ScIn3O6 in R3 by r2SCAN+rVV10 → interband spacing to the next-higher band at the electron band edge 2.88 eV, minimum energy spacing between the highest and second-highest valence bands near the band edge 0.00 eV, effective hole mass m_h* along the direction of smallest mass 2.79 m₀, maximum eigenvalue of the hole effective-mass tensor 4.26 m₀, energy separation between the VBM and the opposite-spin valence band edge 0.00 eV, energy separation between the highest and second-highest valence bands at the VBM k-point 0.24 eV
Cs2AgSbCl6 double perovskite by r2SCAN+rVV10 → interband spacing to the next-higher band at the electron band edge 2.10 eV, minimum energy spacing between the highest and second-highest valence bands near the band edge 1.18 eV, effective hole mass m_h* along the direction of smallest mass 0.42 m₀, maximum eigenvalue of the hole effective-mass tensor 0.42 m₀, energy separation between the VBM and the opposite-spin valence band edge 0.00 eV, energy separation between the highest and second-highest valence bands at the VBM k-point 1.28 eV
Ca5(AsO4)3F in P63/m by r²SCAN → interband spacing to the next-higher band at the electron band edge 1.57 eV, minimum energy spacing between the highest and second-highest valence bands near the band edge 0.00 eV, effective hole mass m_h* along the direction of smallest mass 23.30 m₀, maximum eigenvalue of the hole effective-mass tensor 25.47 m₀, energy separation between the VBM and the opposite-spin valence band edge 0.00 eV, energy separation between the highest and second-highest valence bands at the VBM k-point 0.08 eV
CaRh2O4 in Pnma by r2SCAN+rVV10 → interband spacing to the next-higher band at the electron band edge 0.66 eV, minimum energy spacing between the highest and second-highest valence bands near the band edge 0.00 eV, effective hole mass m_h* along the direction of smallest mass 4.07 m₀, maximum eigenvalue of the hole effective-mass tensor 18.67 m₀, energy separation between the VBM and the opposite-spin valence band edge 0.00 eV, energy separation between the highest and second-highest valence bands at the VBM k-point 0.04 eV